Simulation summary

orthorhombic KVOF3 (space group Pnma) | HSE06 | calculated least direct gap: 4.37 eV
monoclinic K3NpO4(O2) (space group P2_1/c) | r²SCAN | calculated least direct gap: 0.92 eV | calculated band gap with spin-orbit coupling: 0.78 eV
orthorhombic RbTa3O6(TeO3)2 (space group Pbcm) | r²SCAN | calculated least direct gap: 3.50 eV | calculated band gap with spin-orbit coupling: 3.33 eV
monoclinic BiHgO2Cl (space group P2_1/m) | HSE06 | calculated least direct gap: 3.26 eV | calculated band gap with spin-orbit coupling: 3.06 eV | calculated least direct gap with spin-orbit coupling: 3.22 eV
cubic Na2PbF4 (space group Fd-3m) | HSE06 | calculated least direct gap: 5.48 eV | calculated band gap with spin-orbit coupling: 5.06 eV | calculated least direct gap with spin-orbit coupling: 5.10 eV
monoclinic C12H8CuN8NiO4 (space group C2/c) | r²SCAN+rVV10 | calculated least direct gap: 1.59 eV
trigonal manganese(II) fluorosulfate (space group P-3) | HSE06 | calculated least direct gap: 6.49 eV
monoclinic NiB2S4O16 (space group C2/c) | HSE06 | calculated least direct gap: 5.71 eV
rhombohedral LiPtF6 (space group R-3) | HSE06 | calculated least direct gap: 1.54 eV
triclinic Mg2MnNbO6 (space group P1) | HSE06 | calculated least direct gap: 2.89 eV
monoclinic K2Ge3Br8 (space group C2/m) | HSE06 | calculated least direct gap: 3.57 eV | calculated band gap with spin-orbit coupling: 3.37 eV
Cs3B3O4(OH)4·2H2O (space group Cmc21) | HSE06 | calculated least direct gap: 6.16 eV | calculated band gap with spin-orbit coupling: 6.11 eV
Ba2ZnRhO6 (space group Fm-3m) | HSE06 | calculated least direct gap: 1.19 eV
orthorhombic DyTeI (space group Pmmn) | HSE06 (remark: 4f levels left out) | calculated least direct gap: 2.02 eV | calculated band gap with spin-orbit coupling: 1.74 eV | calculated least direct gap with spin-orbit coupling: 1.77 eV
monoclinic Tl3RhO3 (space group P2_1/m) | HSE06 | calculated least direct gap: 0.89 eV | calculated band gap with spin-orbit coupling: 0.45 eV | calculated least direct gap with spin-orbit coupling: 0.85 eV
orthorhombic BiHgInS4 (space group Imma) | HSE06 | calculated least direct gap: 1.69 eV | calculated band gap with spin-orbit coupling: 0.97 eV | calculated least direct gap with spin-orbit coupling: 1.66 eV